DFT results

Within HISS, O interstitial near the amorphous Hf₀.₅Zr₀.₅O₂/amorphous SiO₂ interface (4.0 Å into amorphous Hf₀.₅Zr₀.₅O₂ from interface 1, bonded to 3 Hf + 1 O at charge +2 and to 1 Hf + 1 Si at charge -2) (remark: one site in one model; a metastable level in HSE06; includes a wider rearrangement of the stack; not converged with the cell's size; its depth differs with its charge; the same calculation in HSE06 missed its lab check) is found to have a transition level above valence band of amorphous Hf0.5Zr0.5O2 (-1/-2) of 1.32 eV.